formula  space group  theory  total magnetic moment per atom [Bohr magnetons per atom]
Lu2Po2Te  R-3m  HSE06+D3  0.00